First-principles data

Compound	Space group	Case	Functional	(0/-) CTL above the VBM [eV]	(0/-) CTL below the CBM [eV]
zirconium germanate (ZrGeO₄)	I4₁/a	Nb_Zr defect	r2SCAN with HSE06 band edges	5.13	0.65